{"formula": "In8Te4Se3S", "case": "2D form", "xc": "PBEsol", "harmonic average of the effective mass of holes over crystal directions [mₑ]": 0.211}
{"formula": "Na2TiMoO6", "sg": "R3", "xc": "LDA", "average volume per atom [Å³/atom]": 11}
{"formula": "Si2As2O", "sg": "Cmc21, no. 36", "case": "-2.25% biaxial strain in the (100) plane", "xc": "PBEsol", "unit-cell parameter a [Å]": 10.46, "cell length b [Å]": 6.169, "c-axis lattice parameter [Å]": 5.882, "ρ [g/cc]": 3.886, "average distance from each atom to its closest neighbor [Å]": 1.945, "smallest first-neighbour distance of oxygen [Å]": 1.674}
{"formula": "W2IrPt", "sg": "Pmm2", "xc": "PBE", "lowest zone-center optical phonon frequency (negative if imaginary) [cm⁻¹]": 99.96}
{"formula": "antifluorite Na2S", "sg": "Fm-3m", "case": "+1% biaxial strain in the (001) plane, other dimensions held", "xc": "PBE", "lowest zone-center optical phonon frequency (negative if imaginary) [cm⁻¹]": 177.4, "orientationally averaged electronic relative permittivity ε_r,∞": 3.491, "long-wavelength refractive index n_∞ averaged over polarisation directions": 1.868, "double refraction (n_e − n_o)": 0.000}
{"formula": "Pb7Bi4Se13", "sg": "C2/m, no. 12", "case": "-0.5% uniaxial strain along [100]", "xc": "PBEsol", "harmonic average of the effective mass of holes over crystal directions [mₑ]": 1.010, "elastic strain energy [meV/atom]": 0.090, "uniaxial stress (tension positive) [GPa]": -0.195}
{"formula": "h-BN", "sg": "P63/mmc, no. 194", "case": "+1% biaxial strain in the (0001) plane, other dimensions held", "xc": "TPSS", "electron effective mass m* [mₑ]": 0.52}
{"formula": "CaSn2ZnO4", "sg": "I4mm, no. 107", "case": "+1% biaxial strain in the (001) plane", "xc": "PET-OMAD-S+D3(BJ) (machine-learned potential)", "average volume per atom [Å³/atom]": 17}